* SrBa2B3O3N3 (Cc, monoclinic): DFT-HSE06 magnetic moment per atom 0.00 μ_B/atom
* Al6Ga3CdHg3Pt3Ir8 (Pmm2, orthorhombic): DFT-r2SCAN magnetic moment per atom 0.00 μ_B/atom
* Co16Mn7ReSi8 (Fm-3m, cubic): DFT-r2SCAN (remark: the magnetic order is undecided) magnetic moment per atom 1.25 μ_B/atom
* Cu16ZnGa6ZrB8S32 (I-4): r²SCANh magnetic moment per atom 0.00 μ_B/atom
* SrGeO2 (P21/m, monoclinic): DFT-PBEsol magnetic moment per atom 0.00 μ_B/atom
* In3LuO6 (I212121, orthorhombic): DFT-r2SCAN magnetic moment per atom 0.00 μ_B/atom
* barium pyroborate (P-1, triclinic): DFT-PBEsol magnetic moment per atom 0.00 μ_B/atom
* NaSi4As5 (P21/m, monoclinic): r²SCAN+rVV10 magnetic moment per atom 0.00 μ_B/atom
* Mg5NbRh4 (Cmmm): DFT-r2SCAN magnetic moment per atom 0.00 μ_B/atom
* Sc4Cs2S5 (P-1, triclinic): r²SCAN+rVV10 magnetic moment per atom 0.00 μ_B/atom
* Nb3AsS6 (P6322, hexagonal): DFT-r2SCAN magnetic moment per atom 0.00 μ_B/atom
* Ca5La4Ge10 (Amm2): DFT-r2SCAN magnetic moment per atom 0.02 μ_B/atom